First-principles data

[r2SCAN] amorphous InGaZnO4 (cooled at 270 K/ps), O atom (bonded to 1 In and 2 Ga; 3.69 Å from the defect) at an O vacancy holding one H (charge -1; as H on metal; the missing O was bonded to 1 In, 1 Ga and 2 Zn; nearest metals Ga at 1.9 Å, Zn at 2.4 Å, Zn at 2.5 Å, In at 2.9 Å and Ga at 3.4 Å) (remark: not checked against measurements; a learned potential made the glass; it may ionize in a larger cell; metals trap two of the electrons, and in HSE06 such forms are almost never as stable as charge +1; without the cell's charged background, about 0.2 eV higher per unit of positive charge; with the core hole its sign may differ): initial-state ΔBE(O 1s) vs. the O mean in the defect-free film = 0.61 eV, initial-state chemical shift of the O 1s XPS binding energy from the same atom's defect-free value = -0.07 eV
[r2SCAN] amorphous indium gallium zinc oxide with an atomic ratio of In:Ga:Zn = 4:2:3, O atom (bonded to 4 In; 3.10 Å from the defect) at interstitial H (charge -1; as a hydroxyl; nearest metals Zn at 2.3 Å, Zn at 2.5 Å, Zn at 2.7 Å, In at 2.7 Å and In at 2.8 Å) (remark: not checked against measurements; a learned potential made the glass; it may ionize in a larger cell; metals trap two of the electrons, and in HSE06 such forms are almost never as stable as charge +1; without the cell's charged background, about 0.2 eV higher per unit of positive charge; with the core hole its sign may differ): initial-state ΔBE(O 1s) vs. the O mean in the defect-free film = 0.30 eV, initial-state chemical shift of the O 1s XPS binding energy from the same atom's defect-free value = 0.04 eV
[r2SCAN] amorphous indium gallium zinc oxide with an atomic ratio of In:Ga:Zn = 2:1:1, O atom (bonded to 4 In; 2.73 Å from the defect) at an O vacancy holding one H (charge -1; as H on metal; the missing O was bonded to 3 In and 1 Zn; nearest metals Zn at 1.8 Å, In at 2.2 Å, In at 2.7 Å, In at 2.8 Å and In at 3.4 Å) (remark: not checked against measurements; a learned potential made the glass; it may ionize in a larger cell; metals trap two of the electrons, and in HSE06 such forms are almost never as stable as charge +1; without the cell's charged background, about 0.2 eV higher per unit of positive charge; with the core hole its sign may differ): initial-state ΔBE(O 1s) vs. the O mean in the defect-free film = 0.35 eV, initial-state chemical shift of the O 1s XPS binding energy from the same atom's defect-free value = 0.02 eV
[r2SCAN] amorphous In-Ga-Zn oxide (In:Ga:Zn = 3:1:1), O atom (neighbours Zn at 1.90 Å (which has 4 O), Zn at 1.91 Å (5 O), In at 2.01 Å (4 O); 1.8 Å from the defect) at an O vacancy holding one H (charge -1; as H on metal; the missing O was bonded to 2 In and 2 Zn; nearest metals Ga at 1.6 Å, In at 1.6 Å, Zn at 2.1 Å, Ga at 3.2 Å and Zn at 3.4 Å) (remark: not checked against measurements; a learned potential made the glass; it may ionize in a larger cell; metals trap two of the electrons, and in HSE06 such forms are almost never as stable as charge +1; without the cell's charged background, about 0.2 eV higher per unit of positive charge; with the core hole its sign may differ): initial-state ΔBE(O 1s) vs. the O mean in the defect-free film = -1.30 eV, initial-state chemical shift of the O 1s XPS binding energy from the same atom's defect-free value = -1.36 eV